Calculated properties

HSE06 gives a cadmium atom occupying a gallium lattice site in β-Ga₂O₃ (C2/m) (charge 0, spin 1/2, on the Ga site with 6 O at a mean 2.00 Å, about C1 symmetry, nucleus: O with 3 Ga at 1.86 to 2.07 Å and 1 Cd at 2.21 Å, 4.35 Å from the atom with the most spin) a spin-up minus spin-down p occupation in the atom's PAW sphere of 0.098 electrons.
HSE06 gives a silicon atom occupying a hafnium lattice site next to interstitial lithium in monoclinic HfO₂ (P2₁/c) (charge 0, spin 1/2, about C1 symmetry, nucleus: O with 1 Si at 1.64 Å and 2 Hf at 2.10 to 2.19 Å, 1.64 Å from the atom with the most spin) (remark: this charge is never the stable one) a spin-up minus spin-down p occupation in the atom's PAW sphere of 0.038 electrons.
HSE06 gives a manganese atom occupying a gallium lattice site next to an oxygen atom occupying a nitrogen lattice site in hexagonal GaN (charge 0, spin 5/2, about Cs symmetry, nucleus: N with 3 Ga at 1.90 to 1.92 Å and 1 Mn at 2.05 Å, 2.05 Å from the atom with the most spin, mean of 3 alike) a spin-up minus spin-down p occupation in the atom's PAW sphere of 0.016 electrons.
HSE06 predicts that a chlorine atom occupying an oxygen lattice site next to a scandium atom occupying a zirconium lattice site in m-ZrO₂ (charge +1, spin 1/2, on the O site with 3 Zr at a mean 2.09 Å, about C1 symmetry, nucleus: O with 3 Zr at 2.04 to 2.17 Å, 2.65 Å from the atom with the most spin) (remark: this charge is never the stable one) has a spin-up minus spin-down p occupation in the atom's PAW sphere of 0.043 electrons.
HSE06 predicts that an yttrium atom occupying a zirconium lattice site in ZrSiO₄ (I4₁/amd) (charge +1, spin 1, about C1 symmetry, nucleus: O with 1 Si at 1.66 Å and 2 Zr at 2.13 to 2.81 Å, 5.08 Å from the atom with the most spin) has a spin-up minus spin-down p occupation in the atom's PAW sphere of 0.475 electrons.
HSE06 gives F on O's site next to F on O's site in α-Al2O3 (R-3c) (charge -1, spin 1/2, about C1 symmetry, nucleus: O with 4 Al at 1.84 to 2.07 Å, 2.98 Å from the atom with the most spin) (remark: this charge is never the stable one) a spin-up minus spin-down p occupation in the atom's PAW sphere of 0.038 electrons.
HSE06 gives Hf on Al's site next to Hf on Al's site in wurtzite AlN (P63mc) (charge 0, spin 1, about Cs symmetry, nucleus: N with 2 Al at 1.80 to 1.85 Å and 2 Hf at 2.06 Å, 2.06 Å from the atom with the most spin) (remark: the ground state is unsure) a spin-up minus spin-down p occupation in the atom's PAW sphere of 0.035 electrons.
HSE06 predicts that Ga on Si's site next to interstitial Li in alpha-quartz SiO2 (P3221) (charge +1, spin 1/2, about C1 symmetry, nucleus: O with 1 Si at 1.70 Å and 1 Ga at 1.93 Å, with the most spin) (remark: HSE06, which gave the structure, may spread the hole too far) has a spin-up minus spin-down p occupation in the atom's PAW sphere of 0.666 electrons.